GGA-PBEsol predicts that A15 Nb₃Sb (+2.4% biaxial strain in the (110) plane) has a D(E) averaged from about 0.2 eV below to about 0.2 eV above EF of 0.594 states/eV per atom, a total energy per atom referenced to zero strain of 19.10 meV atom⁻¹ and a mean in-plane stress (negative in compression) of 6.874 GPa.

HSE predicts that tetragonal Mg₅CdO₆ (space group P4/mmm, No. 123) (on the lattice of Mg5ZnO6) has a calculated band gap of 3.31 eV.

LDA gives monoclinic TaAu₅ (space group C2/m, No. 12) (at 3 GPa) a D(E) averaged from about 0.2 eV below to about 0.2 eV above EF of 0.438 states/eV per atom.

MACE-MPA-0 (machine-learned potential) predicts that BaHN (space group Cmcm) has a mean atomic volume of 18.7 Å³/atom.

r²SCAN gives In3IrAu2 (space group P4/mmm) a mean atomic volume of 18.9 Å³/atom.

r²SCAN gives tetragonal SrCo₂B₂N (space group I4/mmm, No. 139) (at 5 GPa) (remark: without LO-TO splitting) a highest-frequency Γ mode without LO–TO splitting of 1129 1/cm.

GGA-PBEsol predicts that monoclinic Ba₂Er₂O₅ (space group C2/m, No. 12) has a net spin moment of 0.67 μ_B/atom.

PET-MAD-S 1.6 (machine-learned potential) predicts that tetragonal Pb₂GeS₂Se (space group I4/mmm, No. 139) has a mean atomic volume of 25.5 Å³/atom.

r²SCAN gives rock-salt ScN (space group Fm-3m) a polycrystalline Poisson's ratio ν (Hill average) of 0.187, a polycrystalline longitudinal sound velocity of 10.12 km s⁻¹, a S-wave velocity of the polycrystalline material of 6.281 km s⁻¹ and a ΘD (elastic) of 914.3 K. Experimentally, it has a Debye temperature of 721 K.

HSE06+D3(BJ) predicts that tetragonal Nb₃Te₂ (space group I4/mmm, No. 139) (+2% biaxial strain in the (001) plane) has a D(E) averaged from about 0.2 eV below to about 0.2 eV above EF of 0.426 states/eV per atom and a mean in-plane stress (negative in compression) of 6.628 GPa.

rev-vdW-DF2 gives rhombohedral Pt₆Te₃Se (space group R3, No. 146) a mean atomic volume of 20.8 Å³/atom.

r²SCAN gives SrCa2Al (space group P4/mmm) a phonon resistivity ρph perpendicular to c at T = 300 K of 30.98 micro-ohm cm, a c-axis resistivity due to electron-phonon scattering at 300 K of 19.16 micro-ohm cm, an EPC constant λ of 0.325 and a mean free path le of conduction electrons at 300 K of 7.186 nm.